Y2Ru3CoSi4 (space group P-4m2), neutral Y interstitial, 30-atom cell by r²SCAN (remark: doubtful: the result may have an error that comes from the set-up or the analysis) -> maximum host-atom displacement 2.004 angstrom
C3Hf3NZr (space group No. 8), substitutional P impurity at the N site (PN) (next to 3 Hf and 3 Zr), 1 of 6 replaced by GGA-PBEsol (remark: doubtful: it relaxed to a cell whose proportions differ from the given one's by over 8%) -> DOS within ~0.4 eV of E_F 0.172 states/eV per atom
MgScAu2Si2 (space group P-6m2), (11-20) surface, 4.2 Å film by r²SCAN -> DOS within ~0.2 eV of E_F 0.612 states/eV per atom
CuO5Ti2 (space group No. 15), neutral O vacancy (VO) (2-fold site), simulation box of 32 atoms by GGA-PBEsol -> net spin magnetization integrated over the cell 0.000 μ_B, maximum local spin moment 0.431 μ_B
antiferrodistortive STO, substitutional As impurity at the Ti site (AsTi), 1 of 8 replaced by SOGGA (remark: doubtful) -> net spin magnetization integrated over the cell 0.259 μ_B, maximum local spin moment 0.056 μ_B
Co3Ga2La (space group No. 191) by r²SCAN -> DOS within ~0.4 eV of E_F 0.702 states/eV per atom, spin polarization ratio near the Fermi energy -39.76 %, maximum local spin moment 1.725 μ_B
Ba2HfS4 (space group No. 11), neutral S vacancy (VS) (site 3 of 3), 28-atom supercell, referenced to the pure elements by SevenNet-0 (machine-learned potential) -> formation energy 2.5 eV
HgZn3Se2Te2 (space group P3m1), Mg substituting for Zn (next to 4 Se), 1 in 12 by r²SCAN -> ΔE_sub -1.4 eV